the aqueous cleavage of the Ge-O bond of Ge(OH)-OGeOH (a cluster model of GeO) by F⁻, 3 further explicit waters, etchant at 1 mol/L, associative path by PBE0-D3(BJ)/SMD//B3LYP-D4 (remark: this method missed its lab check; counts from a minimum that may not be reached) => Gibbs free energy barrier at 25 °C (largest rise from the reactants or any preceding minimum, including off-path minima) 64.0 kJ/mol, log10 of the per-bond transition state theory rate in s⁻¹ at 25 °C in 1 M etchant 1.6
amorphous Si3N4 with surface concentrations [F] = 4.3 nm⁻² and [NH] = 4.3 nm⁻², etch step (*N)2(*NH)SiF + HF(g) + HF(g) → (*N)2SiF2···*NH2 + HF(g) (HF adding across the Si-N back bond (to *NH), with a second HF as the proton's relay), initial Si coordination: F 1.59, N 1.69, N 1.80, N 1.84 Å, cell area 1.16 nm² by rev-vdW-DF2//r2SCAN+rVV10 (remark: not checked against measurements; its edge-sharing tetrahedra may be unusually reactive; one patch of a glass that a learned potential made; one site of one small amorphous model; other bonds change too; the surface is metastable, as it has a lower form) => ΔE (separated reactants → separated products) -2.67 eV